With r²SCAN+D3(BJ)-ATM, we obtain for substitutional N on the O site (4-fold site) in Ba2Sc2O5 (space group #8) (on 1 of 20 sublattice sites) a substitutional energy of 5.42 eV.
Calculations on HfZr2MoN4 (space group P3m1) with r²SCAN yield a unit-cell edge length a of 3.088 Å and a cell parameter along the c axis of 11.03 Å.